r2SCAN+rVV10 run on slab model of the antipolar orthorhombic Pbca HfO2 (001) surface (free-standing, 6 cation layers), indices based on a 10.0 × 5.2 × 5.0 Å unit cell, +3% in-plane biaxial strain, no adsorbates (remark: not checked against measurements) finished: bulk stress σxx at the same strain (x along the 5.37 Å in-plane cell edge, tension positive) = 15.28 GPa, in-plane stress σ orthogonal to the 5.37 Å cell vector (bulk reference at the same strain, + tensile, − compressive) = 13.86 GPa, magnitude of σxy in the identically strained bulk (x along the 5.37 Å cell edge, y in-plane) = 0.01 GPa, surface stress f along the 5.37 Å cell axis (f > 0 for tension) = -4.31 N/m, surface stress perpendicular to the 5.37 Å cell edge (tensile positive) = -4.35 N/m, surface shear stress magnitude along the 5.37 Å cell vector = 0.01 N/m